{"formula": "Sc4Tc3Ni", "sg": "#229", "xc": "r²SCAN", "atomic volume [Å³/atom]": 16.5}
{"formula": "GaSi3Se", "sg": "#164", "case": "(10-10) surface", "xc": "r²SCAN+rVV10", "E_surf [J m-2]": 1.30}